Relaxed structures from a DFT study of Zn on Hf's site near the interface of amorphous HfO2 on amorphous In3GaZn2O8

They can include metastable forms and reference structures, such as a clean host or a free molecule. Learned potentials proposed many of the starting structures, and made any amorphous part.

A periodic cell (Ga10Hf39In30O160Zn21), relaxed in r2SCAN:
260
Lattice="11 0 0 0 11 0 0 0 26.6804" pbc="T T T"
O 5.936 8.224 0.044
O 7.87 1.471 0.156
In 1.685 9.256 0.273
O 4.338 5.754 0.351
O 4.824 0.213 0.631
Ga 0.855 4.117 0.738
O 3.427 8.27 0.73
O 10.502 5.418 0.939
In 9.711 1.903 1.027
Zn 4.923 2.066 1.105
O 0.347 7.825 1.163
O 7.332 9.83 1.295
O 7.044 5.226 1.392
Zn 6.861 7.244 1.422
O 8.783 7.381 1.647
In 9.531 9.436 1.728
In 4.954 9.496 1.835
Zn 7.126 0.611 1.87
In 1.91 0.96 1.942
O 0.599 2.643 1.925
O 0.672 10.27 1.907
O 1.932 5.091 1.989
In 3.636 6.553 2.12
In 8.892 5.265 2.368
Ga 0.706 6.483 2.419
O 9.145 0.414 2.465
O 3.511 2.214 2.472
Zn 5.921 4.169 2.483
O 6.333 2.303 2.581
O 9.14 3.207 2.838
O 5.386 7.613 2.783
O 3.15 10.404 2.897
Zn 2.996 3.856 3.326
O 2.086 7.362 3.318
O 5.841 10.741 3.413
O 4.586 5.049 3.485
O 10.493 5.934 3.689
In 1.52 9.287 3.673
Zn 4.268 0.835 3.776
O 10.228 9.113 3.852
Zn 7.705 2.385 3.975
In 10.989 3.401 4.019
O 7.86 5.631 4.247
O 0.649 1.299 4.268
In 9.914 0.132 4.487
In 9.216 7.412 4.642
In 5.75 6.607 4.68
O 1.837 3.982 4.824
O 7.264 8.11 4.915
O 7.996 0.708 4.987
In 6.633 9.987 5.247
O 3.49 1.345 5.429
O 7.051 3.105 5.706
O 9.793 3.691 5.675
O 3.821 6.938 5.676
O 1.826 9.356 5.737
Ga 8.093 4.657 5.857
In 1.528 1.135 6.208
In 2.605 5.299 6.236
O 4.727 9.745 6.247
O 6.284 5.507 6.377
O 10.627 0.045 6.51
O 9.899 7.928 6.538
Ga 3.334 8.513 6.49
Ga 4.253 0.439 6.852
Zn 5.499 3.613 6.864
In 7.617 1.425 6.999
Zn 0.297 9.185 6.961
O 7.386 10.358 7.192
O 5.539 1.609 7.405
O 3.829 4.251 7.504
O 8.786 5.321 7.47
O 1.016 5.539 7.501
In 10.574 3.986 7.683
O 2.738 0.311 7.869
O 0.851 2.255 7.908
Ga 9.14 7.062 7.931
O 9.078 2.334 8.1
Zn 6.371 6.065 8.189
O 2.83 8.115 8.227
In 10.325 0.59 8.559
O 6.325 4.088 8.809
O 7.533 7.561 8.751
O 0.494 9.768 8.848
Zn 1.469 6.748 8.983
In 7.011 9.67 9.084
Zn 2.13 1.944 9.338
O 10.405 7.03 9.281
Zn 5.395 1.305 9.411
In 2.644 9.803 9.498
In 4.311 4.469 9.57
O 4.954 10.377 9.591
O 7.268 1.203 9.684
O 9.044 10.033 9.716
In 8.01 3.367 9.756
O 10.046 4.246 9.803
O 5.272 6.437 9.835
O 3.976 2.449 9.881
O 2.646 5.655 10.234
Ga 10.506 8.807 10.245
O 10.428 1.197 10.525
O 2.306 0.457 10.718
O 1.334 8.021 10.691
Ga 9.801 5.913 10.78
In 7.011 7.069 11.014
In 3.761 7.194 11.128
In 8.513 0.559 11.238
O 1.647 2.958 11.187
O 8.006 5.261 11.171
O 6.641 9.1 11.163
O 9.165 7.667 11.333
In 10.598 3.032 11.597
O 3.536 9.159 11.599
Ga 5.143 10.13 11.568
Zn 0.771 0.39 11.848
O 8.485 2.687 11.763
In 3.559 1.922 11.925
O 4.058 4.08 12.083
In 2.026 4.787 12.107
O 10.816 9.692 12.07
O 5.43 0.892 12.226
O 10.867 5.239 12.178
O 5.402 6.764 12.55
In 1.349 8.344 12.78
Zn 8.046 4.208 12.907
O 8.079 10.701 13.042
In 9.141 8.798 13.107
O 10.812 1.501 13.156
O 2.596 6.591 13.172
Ga 4.982 5.102 13.268
O 2.597 0.981 13.55
O 5.214 9.857 13.678
O 6.392 4.086 13.798
O 10.717 7.498 13.871
O 1.225 3.916 13.955
Zn 5.878 8.049 13.995
O 7.73 7.692 14.065
Hf 6.361 0.427 14.228
Zn 3.382 10.365 14.339
O 9.201 4.575 14.412
Hf 10.972 5.581 14.383
Zn 9.778 0.703 14.676
Hf 1.191 2.018 14.696
O 2.247 8.767 14.666
O 4.311 5.295 15.002
O 5.188 1.924 15.096
O 8.08 0.429 15.401
Hf 3.136 6.995 15.354
O 0.486 10.938 15.383
Zn 8.286 6.71 15.572
O 10.425 2.416 15.652
O 4.899 7.976 15.674
Hf 5.81 3.893 15.778
O 1.486 5.909 15.826
O 2.458 2.369 16.233
O 5.86 10.768 16.187
O 9.996 5.946 16.259
O 3.117 10.719 16.288
O 7.475 2.797 16.375
Hf 9.249 3.854 16.443
O 6.948 5.446 16.383
Hf 1.368 9.734 16.687
Hf 4.344 1.198 16.867
O 7.646 7.941 17.044
Hf 5.817 8.933 17.207
Hf 7.793 0.912 17.327
O 2.497 7.827 17.276
O 4.654 3.398 17.352
O 10.805 8.286 17.379
O 0.145 4.104 17.587
Hf 0.654 6.413 17.659
O 9.484 10.684 17.664
Hf 2.033 3.314 17.922
O 9.256 2.091 18.215
O 8.626 4.649 18.223
O 5.957 1.274 18.337
Hf 9.047 8.805 18.343
Hf 7.075 6.026 18.352
O 5.314 7.389 18.433
O 4.498 9.902 18.522
O 7.229 10.021 18.519
O 1.297 10.67 18.479
O 3.371 1.874 18.691
O 2.188 5.184 18.715
O 0.908 2.138 19.131
Hf 10.495 0.563 19.228
O 5.975 4.819 19.343
Hf 10.055 3.679 19.443
Hf 3.615 8.152 19.4
Hf 5.253 2.998 19.465
O 10.693 5.872 19.504
O 8.353 7.184 19.485
O 1.51 7.725 19.761
O 10.027 9.478 19.997
Hf 5.901 10.691 20.038
Hf 2.499 0.694 20.127
O 6.834 2.454 20.545
O 3.639 6.547 20.637
O 4.525 1.029 20.744
O 9.817 1.936 20.669
O 8.715 4.497 20.746
Hf 1.54 5.773 20.652
O 2.723 9.727 20.759
O 5.077 9.022 20.91
O 0.621 0.189 21.02
O 4.275 3.671 21.142
O 0.484 3.984 21.052
Hf 9.31 6.343 21.147
Hf 0.706 9.079 21.214
O 7.348 10.633 21.359
O 2.3 1.896 21.773
O 0.126 6.976 21.888
Hf 0.261 2.127 22.117
Hf 7.542 3.441 22.054
O 8.04 7.608 22.074
Hf 4.415 5.477 22.21
O 6.429 5.161 22.41
O 2.28 5.643 22.547
Hf 3.925 9.146 22.615
Hf 4.177 2.13 22.671
Hf 8.2 9.524 22.676
O 1.977 8.582 22.842
O 10.225 9.371 22.82
O 8.909 5.402 23.083
O 4.324 0.027 23.155
O 9.1 2.614 23.183
O 6.253 2.277 23.298
O 4.749 7.35 23.26
O 4.066 4.039 23.628
O 0.599 0.668 23.747
O 0.56 3.263 23.822
Hf 7.281 6.57 23.795
Hf 1.358 6.882 23.827
O 7.188 8.616 24.197
O 8.655 10.989 24.166
Hf 9.807 4.178 24.477
O 3.246 1.815 24.577
Hf 10.471 10.257 24.713
Hf 7.531 1.602 24.791
O 10.934 5.93 24.904
O 3.77 9.209 24.874
O 5.753 5.816 25.004
O 2.796 6.293 25.079
O 6.195 0.141 25.181
O 8.027 3.582 25.245
O 0.594 8.503 25.245
Hf 4.169 0.122 25.31
Hf 1.194 1.887 25.275
O 8.375 6.341 25.521
Hf 3.858 4.343 25.59
Hf 4.48 7.384 25.584
Zn 7.257 9.519 25.984
O 10.779 0.614 26.213
O 10.629 3.18 26.188
Zn 6.808 4.654 26.246
O 9.308 9.127 26.208
O 5.312 3.205 26.339
O 2.212 3.484 26.328
Hf 10.023 7.127 26.345
O 2.317 0.295 26.469

A periodic cell (Ga10Hf39In30O160Zn21, charge +3, net moment 1 μB), relaxed in r2SCAN:
260
Lattice="11 0 0 0 11 0 0 0 26.6804" pbc="T T T"
O 5.946 8.241 0.065
O 7.854 1.425 0.177
In 1.681 9.238 0.271
O 4.345 5.742 0.355
O 4.919 0.223 0.526
Ga 0.854 4.109 0.729
O 3.438 8.271 0.73
O 10.499 5.402 0.936
In 9.694 1.892 1.022
Zn 4.956 2.095 1.09
O 0.349 7.808 1.164
O 7.036 5.217 1.415
Zn 6.869 7.237 1.441
O 7.325 9.754 1.363
O 8.792 7.35 1.653
In 9.568 9.395 1.742
In 4.967 9.481 1.838
Zn 7.156 0.596 1.906
O 0.584 2.638 1.918
O 0.686 10.247 1.912
In 1.888 0.957 1.967
O 1.931 5.077 1.986
In 3.637 6.541 2.123
O 3.518 2.202 2.42
In 8.894 5.242 2.369
Ga 0.705 6.467 2.425
O 9.143 0.375 2.458
Zn 5.924 4.176 2.533
O 6.302 2.308 2.612
O 5.39 7.6 2.792
O 9.136 3.185 2.862
O 3.191 10.41 2.857
Zn 3.002 3.835 3.296
O 2.088 7.342 3.329
O 5.871 10.733 3.391
O 4.574 5.049 3.52
O 10.491 5.907 3.695
In 1.563 9.28 3.663
Zn 4.304 0.854 3.753
O 10.243 9.096 3.86
Zn 7.697 2.361 3.974
In 0.009 3.383 4.003
O 0.676 1.27 4.24
O 7.855 5.61 4.279
In 9.929 0.116 4.479
In 9.228 7.403 4.645
In 5.751 6.6 4.677
O 1.857 3.958 4.812
O 8.01 0.705 4.997
O 7.268 8.075 4.979
In 6.646 9.975 5.234
O 3.519 1.361 5.409
O 9.842 3.653 5.692
O 3.843 6.954 5.678
O 1.857 9.396 5.73
O 7.096 3.102 5.75
Ga 8.185 4.623 5.843
In 1.555 1.103 6.182
In 2.637 5.305 6.176
O 4.748 9.763 6.238
O 6.243 5.458 6.408
O 10.637 0.05 6.508
O 9.944 7.908 6.534
Ga 3.357 8.532 6.486
Ga 4.288 0.463 6.827
Zn 5.561 3.616 6.858
Zn 0.316 9.19 6.945
In 7.676 1.4 7.019
O 7.373 10.356 7.197
O 5.571 1.652 7.395
O 3.898 4.264 7.473
O 8.802 5.322 7.456
O 1.102 5.484 7.521
In 10.617 3.969 7.695
O 2.788 0.322 7.866
O 0.885 2.236 7.9
Ga 9.174 7.063 7.93
O 9.121 2.323 8.134
Zn 6.416 6.071 8.213
O 2.858 8.109 8.22
In 10.388 0.591 8.573
O 6.35 4.096 8.815
O 7.569 7.559 8.758
O 0.535 9.767 8.84
Zn 1.508 6.74 8.982
In 7.051 9.667 9.097
Zn 2.191 1.913 9.29
O 10.445 7.024 9.272
Zn 5.427 1.302 9.407
In 2.688 9.79 9.485
In 4.35 4.481 9.589
O 4.997 10.379 9.604
O 7.297 1.202 9.701
O 9.088 10.053 9.72
In 8.029 3.369 9.764
O 10.066 4.256 9.801
O 4.005 2.456 9.863
O 5.303 6.447 9.85
O 2.676 5.641 10.249
Ga 10.552 8.816 10.241
O 10.498 1.188 10.569
O 2.332 0.454 10.683
O 1.363 8.015 10.693
Ga 9.831 5.927 10.78
In 7.034 7.079 11.044
In 3.774 7.197 11.134
O 1.675 2.934 11.229
O 8.037 5.271 11.192
O 6.707 9.128 11.196
In 8.552 0.551 11.252
O 9.209 7.683 11.32
In 10.617 3.067 11.581
O 3.567 9.166 11.598
Ga 5.176 10.129 11.574
O 8.515 2.685 11.761
Zn 0.853 0.433 11.883
In 3.591 1.931 11.903
O 4.096 4.07 12.093
In 2.058 4.774 12.132
O 10.863 9.722 12.083
O 5.447 0.908 12.238
O 10.894 5.241 12.184
O 5.408 6.771 12.561
In 1.344 8.327 12.779
Zn 8.044 4.196 12.91
In 9.164 8.783 13.103
O 8.183 10.734 13.112
O 10.779 1.502 13.153
O 2.59 6.581 13.19
Ga 5.012 5.105 13.278
O 2.523 0.903 13.451
O 5.238 9.87 13.672
O 6.42 4.112 13.859
O 10.711 7.48 13.88
O 1.213 3.879 13.973
O 7.741 7.67 14.048
Zn 5.891 8.056 14.01
Hf 6.338 0.478 14.231
Zn 3.391 10.317 14.302
O 9.238 4.501 14.417
Hf 10.974 5.567 14.384
Zn 9.717 0.609 14.595
Hf 1.207 1.961 14.684
O 2.228 8.757 14.664
O 4.291 5.296 14.998
O 5.175 1.961 15.115
Hf 3.121 6.99 15.346
O 0.442 10.915 15.339
O 8.027 0.579 15.417
O 10.395 2.336 15.59
Zn 8.255 6.733 15.601
O 4.87 7.995 15.668
Hf 5.767 3.941 15.826
O 1.452 5.923 15.835
O 2.43 2.341 16.217
O 3.091 10.726 16.233
O 5.829 10.788 16.166
O 9.938 5.917 16.297
Hf 9.284 3.808 16.407
O 6.865 5.525 16.422
O 7.451 2.898 16.48
Hf 1.347 9.729 16.659
Hf 4.305 1.196 16.863
O 7.594 8.01 17.024
Hf 5.759 8.999 17.186
O 2.472 7.839 17.278
Hf 7.763 0.953 17.356
O 4.546 3.437 17.363
O 10.773 8.302 17.356
O 0.138 4.055 17.541
Hf 0.654 6.448 17.673
O 9.447 10.724 17.663
Hf 2.063 3.322 17.908
O 9.246 2.15 18.205
O 8.654 4.722 18.213
O 5.918 1.294 18.32
Hf 6.926 6.172 18.348
Hf 9.017 8.833 18.325
O 5.272 7.418 18.433
O 1.278 10.679 18.446
O 4.446 9.93 18.507
O 7.191 10.053 18.514
O 3.35 1.853 18.681
O 2.153 5.19 18.709
O 0.905 2.151 19.127
Hf 10.494 0.555 19.226
O 6.055 4.761 19.285
O 8.334 7.182 19.448
Hf 3.544 8.173 19.396
Hf 5.225 2.977 19.472
Hf 10.142 3.652 19.476
O 10.657 5.83 19.472
O 1.451 7.708 19.727
O 10.002 9.493 19.974
Hf 2.486 0.675 20.119
Hf 5.883 10.693 20.053
O 6.793 2.413 20.56
O 3.606 6.558 20.625
O 4.496 1.026 20.743
O 9.827 1.922 20.674
O 8.708 4.436 20.705
Hf 1.522 5.774 20.663
O 2.689 9.699 20.737
O 5.052 9.025 20.89
O 0.612 0.167 21.008
O 4.247 3.681 21.12
O 0.497 3.974 21.06
Hf 9.273 6.307 21.13
Hf 0.66 9.066 21.22
O 7.33 10.626 21.362
O 2.284 1.875 21.766
O 0.085 6.96 21.858
Hf 0.265 2.086 22.139
Hf 7.53 3.42 22.053
O 8.032 7.591 22.058
Hf 4.388 5.479 22.216
O 6.407 5.138 22.389
O 2.26 5.644 22.549
Hf 3.907 9.118 22.602
Hf 4.16 2.13 22.664
Hf 8.168 9.511 22.68
O 1.951 8.567 22.82
O 10.193 9.375 22.82
O 8.882 5.354 23.044
O 4.341 0.002 23.157
O 9.036 2.573 23.233
O 4.733 7.337 23.236
O 6.23 2.248 23.327
O 4.051 4.032 23.621
O 0.56 0.655 23.747
O 0.526 3.248 23.814
Hf 7.261 6.554 23.777
Hf 1.352 6.882 23.845
O 7.137 8.596 24.181
O 8.576 10.961 24.214
O 3.187 1.793 24.526
Hf 9.787 4.181 24.484
Hf 10.426 10.247 24.73
Hf 7.528 1.661 24.824
O 10.926 5.916 24.898
O 3.722 9.178 24.855
O 5.742 5.82 24.998
O 2.797 6.3 25.083
O 0.575 8.498 25.243
Hf 4.072 0.101 25.261
O 6.131 0.124 25.324
Hf 1.161 1.885 25.275
O 8.021 3.599 25.282
O 8.376 6.331 25.487
Hf 3.852 4.346 25.59
Hf 4.482 7.383 25.6
Zn 7.294 9.474 25.98
O 10.775 0.595 26.218
O 10.617 3.167 26.184
O 9.294 9.108 26.226
O 5.318 3.179 26.28
O 2.206 3.473 26.312
Zn 6.782 4.672 26.267
Hf 10.015 7.105 26.349
O 2.329 0.285 26.479

A periodic cell (Ga10Hf39In30O160Zn21, charge +1, net moment 1 μB), relaxed in r2SCAN:
260
Lattice="11 0 0 0 11 0 0 0 26.6804" pbc="T T T"
O 7.85 1.252 0.195
O 6.043 8.47 0.218
In 1.734 9.292 0.205
O 4.418 5.816 0.377
O 4.998 0.257 0.56
Ga 0.852 4.136 0.74
O 3.427 8.265 0.788
O 10.47 5.467 0.898
In 9.686 1.863 1.029
Zn 4.963 2.165 1.097
O 0.357 7.813 1.155
O 7.043 5.295 1.443
Zn 6.851 7.293 1.579
In 9.828 9.357 1.823
O 0.575 2.673 1.93
In 4.823 9.503 1.893
O 0.818 10.228 1.922
Zn 7.166 0.648 1.951
O 1.93 5.093 1.987
In 1.884 1.005 2.092
In 3.651 6.509 2.167
O 8.692 7.546 2.16
O 9.112 0.252 2.421
O 3.526 2.248 2.418
In 8.904 5.25 2.369
Ga 0.732 6.489 2.444
Zn 6.008 4.232 2.643
O 6.239 2.337 2.7
O 9.112 3.155 2.793
O 5.335 7.642 2.855
O 3.237 10.48 2.966
O 6.006 10.666 3.247
O 2.106 7.366 3.325
Zn 3.026 3.835 3.377
O 4.571 5.061 3.541
Zn 4.468 0.953 3.727
O 10.525 5.852 3.674
In 1.646 9.299 3.759
O 10.398 9.131 3.941
Zn 7.724 2.425 4.024
In 10.989 3.439 4.019
O 0.693 1.278 4.206
O 7.835 5.567 4.228
In 9.934 0.135 4.504
In 9.183 7.427 4.528
In 5.724 6.624 4.753
O 1.853 3.933 4.855
O 7.252 8.091 4.949
O 8.007 0.705 4.965
In 6.673 9.982 5.242
O 3.562 1.338 5.365
O 7.056 3.093 5.733
O 9.782 3.659 5.657
O 3.805 6.931 5.718
O 1.881 9.345 5.807
Ga 8.075 4.662 5.876
In 1.583 1.183 6.184
O 4.763 9.736 6.208
In 2.608 5.276 6.278
O 6.3 5.508 6.394
O 10.682 0.077 6.489
O 9.88 7.916 6.465
Ga 3.378 8.504 6.561
Ga 4.283 0.433 6.817
Zn 5.494 3.594 6.903
Zn 0.269 9.176 6.924
In 7.63 1.425 7.021
O 7.435 10.353 7.178
O 5.557 1.58 7.41
O 3.814 4.223 7.538
O 8.806 5.313 7.469
O 1 5.563 7.494
In 10.581 3.992 7.675
O 2.767 0.328 7.829
O 0.885 2.277 7.887
Ga 9.15 7.071 7.89
O 9.107 2.334 8.099
Zn 6.391 6.062 8.199
O 2.908 8.11 8.303
In 10.365 0.597 8.548
O 7.552 7.569 8.738
O 6.337 4.08 8.819
O 0.511 9.758 8.818
Zn 1.465 6.755 8.988
In 7.033 9.674 9.077
Zn 2.144 1.989 9.339
O 10.402 7.049 9.26
Zn 5.404 1.303 9.41
In 2.647 9.844 9.486
In 4.327 4.47 9.591
O 4.961 10.374 9.582
O 7.283 1.196 9.665
O 9.067 10.039 9.707
In 8.03 3.372 9.752
O 10.065 4.255 9.801
O 5.291 6.437 9.827
O 3.994 2.448 9.893
O 2.657 5.67 10.239
Ga 10.515 8.809 10.238
O 10.447 1.208 10.511
O 2.307 0.48 10.709
O 1.329 8.023 10.703
Ga 9.812 5.925 10.767
In 7.024 7.077 11.007
In 3.767 7.242 11.052
In 8.534 0.565 11.22
O 1.662 2.983 11.185
O 8.018 5.269 11.159
O 6.646 9.105 11.158
O 9.174 7.674 11.331
In 10.615 3.04 11.587
O 3.536 9.179 11.614
Ga 5.149 10.139 11.552
Zn 0.772 0.391 11.843
O 8.501 2.692 11.755
In 3.562 1.93 11.931
O 4.059 4.089 12.081
In 2.033 4.813 12.109
O 10.814 9.702 12.076
O 5.436 0.894 12.223
O 10.87 5.255 12.181
O 5.379 6.784 12.526
In 1.347 8.354 12.789
Zn 8.069 4.222 12.888
O 8.072 10.714 13.021
In 9.137 8.808 13.102
O 10.829 1.519 13.155
Ga 4.99 5.121 13.248
O 2.564 6.596 13.227
O 2.606 1 13.567
O 5.213 9.867 13.692
O 6.408 4.107 13.769
O 10.71 7.515 13.892
O 1.228 3.936 13.961
Zn 5.867 8.053 13.969
O 7.721 7.704 14.062
Hf 6.373 0.422 14.205
Zn 3.378 10.372 14.338
O 9.193 4.608 14.418
Hf 10.973 5.596 14.381
Zn 9.78 0.733 14.664
Hf 1.188 2.044 14.694
O 2.233 8.78 14.699
O 4.325 5.29 14.995
O 5.192 1.926 15.076
Hf 3.131 6.975 15.338
O 8.096 0.387 15.393
O 0.483 10.961 15.396
Zn 8.28 6.703 15.554
O 10.429 2.438 15.669
Hf 5.833 3.884 15.736
O 4.888 7.975 15.655
O 1.481 5.906 15.854
O 2.473 2.409 16.24
O 5.871 10.785 16.203
O 9.989 5.948 16.282
O 3.111 10.744 16.301
O 7.491 2.767 16.353
Hf 9.238 3.863 16.439
O 6.968 5.421 16.391
Hf 1.361 9.745 16.663
Hf 4.353 1.218 16.846
O 7.636 7.925 17.044
Hf 5.812 8.921 17.179
Hf 7.792 0.882 17.309
O 2.512 7.825 17.307
O 4.748 3.391 17.357
O 10.802 8.288 17.389
O 0.098 4.093 17.624
Hf 0.628 6.413 17.66
O 9.482 10.661 17.673
Hf 1.977 3.308 17.929
O 9.226 2.05 18.275
O 8.576 4.598 18.255
Hf 9.031 8.783 18.335
O 5.963 1.257 18.361
Hf 7.042 5.999 18.362
O 5.294 7.364 18.398
O 4.487 9.871 18.512
O 7.222 9.997 18.515
O 1.276 10.657 18.492
O 3.372 1.904 18.689
O 2.155 5.171 18.718
Hf 10.463 0.547 19.247
O 0.886 2.116 19.151
Hf 3.572 8.119 19.309
Hf 5.266 2.984 19.431
Hf 10.013 3.654 19.46
O 5.931 4.848 19.452
O 10.662 5.86 19.521
O 8.336 7.151 19.47
O 1.468 7.718 19.751
O 9.949 9.469 20.05
Hf 5.89 10.664 20.013
Hf 2.483 0.686 20.083
O 6.793 2.473 20.606
Hf 1.508 5.777 20.645
O 3.603 6.518 20.572
O 9.809 1.926 20.733
O 2.72 9.723 20.733
O 4.499 0.972 20.76
O 8.71 4.485 20.797
O 5.064 8.98 20.896
O 0.622 0.18 21.017
O 4.201 3.587 21.102
O 0.49 3.976 21.06
Hf 9.305 6.343 21.136
Hf 0.701 9.084 21.199
O 7.299 10.656 21.368
O 2.294 1.863 21.775
O 0.117 6.982 21.905
Hf 4.411 5.344 22.032
O 8.036 7.621 22.034
Hf 0.297 2.13 22.112
Hf 7.495 3.489 22.085
O 6.391 5.231 22.434
O 2.316 5.661 22.541
Hf 3.909 9.219 22.521
Hf 8.31 9.533 22.57
Hf 4.155 2.102 22.676
O 1.964 8.626 22.828
O 10.291 9.449 22.813
O 8.886 5.409 23.122
O 4.344 0.025 23.221
O 4.331 7.266 23.25
O 8.949 2.643 23.31
O 6.211 2.28 23.372
O 4.075 4.049 23.606
O 5.549 8.042 23.623
O 0.563 0.683 23.791
O 0.482 3.263 23.83
Hf 7.352 6.637 23.843
Hf 1.432 6.915 23.81
O 8.609 0.044 24.174
O 7.73 8.604 24.278
O 3.176 1.813 24.537
Hf 9.767 4.202 24.535
Hf 10.404 10.303 24.742
Hf 7.53 1.699 24.819
O 10.971 5.958 24.853
O 5.78 5.926 25.029
O 3.586 9.244 25.027
O 2.812 6.366 25.169
O 0.531 8.533 25.249
Hf 4.072 0.147 25.323
O 6.145 0.1 25.288
Hf 1.174 1.917 25.301
O 8.053 3.571 25.449
Hf 3.859 4.44 25.563
O 8.428 6.287 25.613
Hf 4.514 7.476 25.696
Zn 7.358 9.566 25.911
O 10.629 3.179 26.22
O 10.801 0.606 26.251
O 5.305 3.242 26.283
O 2.206 3.569 26.275
Zn 6.775 4.734 26.297
Hf 10.105 7.13 26.273
O 9.281 9.16 26.424
O 2.359 0.382 26.556
